{"formula": "the reaction N2H4* → NH2NH* + H* on Rh(211) precovered with 1.7 (Cp) per nm²", "case": "1.78 nm² cell", "xc": "optB88-vdW//rev-vdW-DF2", "remark": "the same calculation in rev-vdW-DF2 missed its lab check on clean surfaces' barriers; the search may have missed a lower arrangement of the layer; the clean surface's cell may differ in width", "coverage-induced shift of the transition-state energy from its clean-surface value, both relative to the gas phase [eV]": 0.22}
{"formula": "reaction Si3H8* → SiH3SiH2* + SiH3* on the Co/Si termination of CoSi(100) precovered by Cp at 1.9 per nm²", "case": "1.56 nm² cell", "xc": "RPBE//rev-vdW-DF2", "remark": "the clean surface's cell may differ in width", "coverage-induced shift of the transition-state energy from its clean-surface value, both relative to the gas phase [eV]": 0.65}